Computed values

heavily hydrogen-doped SnO2 (P42/mnm) with 1.04% oxygen-site substitution (5.7×10²⁰ cm⁻³), periodically doped with neutral impurities, r2SCAN cell parameters from before doping by r²SCAN (remark: the same calculation in HSE06 missed its lab check) → optical effective mass change with SOC relative to the value without SOC (undoped host, rigid bands, equal electron count) 0.0 %